orthorhombic Nb4Mo3Ru (Pmmm, no. 47), +2% biaxial strain in (001), no Poisson relaxation
functional: DFT (r2SCAN)
mean distance to the nearest neighbour: 2.785 Å
shortest distance from Nb to its first shell of neighbours: 2.767 Å
longest distance from Nb to its first shell of neighbours: 2.830 Å

orthorhombic SbVO4 (Cmc2_1, no. 36)
functional: DFT (r2SCAN)
formation energy: -2.04 eV/atom

cubic SeO2 (Fm-3m, no. 225)
functional: BEEF-vdW
bulk modulus: 155 GPa

tetragonal Li2MnGeSe4 (I-42m, no. 121), moments aligned in the same direction
functional: r²SCAN50
magnetic moment: 0.62 μB/atom

Nb2MoWSe10 (P-4m2)
functional: DFT (r2SCAN)
density: 5.038 g/cm³
mean distance to the nearest neighbour: 2.319 Å
lattice constant a: 8.773 Å
lattice constant c: 5.376 Å
mean distance from the Se site to its first shell of neighbours: 2.431 Å

trigonal VPt3Se5Te3 (P3m1, no. 156)
functional: r²SCAN+rVV10
formation energy: -0.47 eV/atom

Ac2SiI2 (P-3m1), +2% biaxial strain in the (0001) plane
functional: rev-vdW-DF2
electron effective mass: 0.32 m_e

monoclinic MnAu6Ag2 (C2/m, no. 12), (100) plane strained biaxially by +1.2%
functional: DFT (PBEsol)
magnetic moment: 0.47 μB/atom

tetragonal EuCo4P3 (P4/mmm, no. 123), (001) plane strained biaxially by +1%
functional: SevenNet-l3i5 (machine-learned potential)
energy relative to the unstrained cell: 1.754 meV/atom
mean in-plane stress, positive in tension: 1.998 GPa

orthorhombic HfAs2 (Pnma, no. 62)
functional: LAK
remark: doubtful: it includes the strain energy of another functional's geometry
formation energy: -0.68 eV/atom

hexagonal Co6TiSi4 (P-6m2, no. 187), under an applied pressure of 8 GPa
functional: DFT (r2SCAN)
lattice constant a: 6.385 Å
lattice constant c: 3.433 Å
density: 7.040 g/cm³
mean distance to the nearest neighbour: 2.249 Å
shortest distance from Co to its first shell of neighbours: 2.187 Å
longest distance from Co to its first shell of neighbours: 2.802 Å

rhombohedral KTaO2 (R3m, no. 160)
functional: DD-r²SCANH
computed smallest direct gap: 2.773 eV